compound, theory, remark, result
amorphous Hf37La31Al25Ta7 oxide, r2SCAN+rVV10, a learned potential made the glass, material density 6.97 g/cm3
amorphous Sb38S24Te24Se14, r2SCAN+rVV10, a learned potential made the glass, material density 5.090 g/cm3; elastic modulus (E) 20.111 GPa; mean bond length ⟨d⟩ 2.685 Å; E_form -0.127 eV per atom
amorphous 25In2O3–42.5SnO2–32.5SiO2 (mol%), r2SCAN+rVV10, a learned potential made the glass, material density 5.63 g/cm3
amorphous Ni50W30B20, r2SCAN meta-GGA, a learned potential made the glass, material density 12.8 g/cm3
amorphous 68.2SiO2–17.6Nb2O5–8.2ZrO2–5.9TiO2 (mol%), r2SCAN+rVV10, a learned potential made the glass, material density 3.21 g/cm3
amorphous Ni50B35W15, r2SCAN meta-GGA, a learned potential made the glass, material density 10.4 g/cm3
amorphous Mo60B40, r2SCAN meta-GGA, a learned potential made the glass, material density 8.61 g/cm3
amorphous Si0.41Al0.38Ca0.21O0.64N0.64, r2SCAN+rVV10, a learned potential made the glass, material density 3.01 g/cm3